{"formula": "Nb3WSe4S4", "sg": "P1, triclinic", "xc": "vdW-DF-C09", "remark": "doubtful: it includes the strain energy of another functional's geometry", "WSeS–NbSeS mixing energy (C2/m endmembers as reference) [meV/atom]": 7.966}
{"formula": "Nb5W3Se8S8", "sg": "P1, triclinic", "xc": "PBE+D3(BJ)", "WSeS–NbSeS mixing energy (C2/m endmembers as reference) [meV/atom]": 9.851}